Simulation summary

- orthorhombic YMgScO<sub>4</sub> in Pnma: DFT-HSE06 theoretical minimum vertical gap between the valence and conduction bands 4.80 eV, theoretical band gap with SOC 4.80 eV
- BaSc2Se4 in Pnma: DFT-HSE06 theoretical minimum vertical gap between the valence and conduction bands 1.79 eV, theoretical band gap with SOC 1.68 eV
- K2Ca7 in P-3m1: r2SCAN+rVV10 highest magnetic moment on any atom 0.10 Bohr magnetons, magnetization 0.00 T, magnitude of the spin polarization at the Fermi level 0.00 %
- monoclinic RbCuSiS<sub>3</sub> in C2/m: r2SCAN+rVV10 shear elastic modulus 6 GPa, Young modulus 16 GPa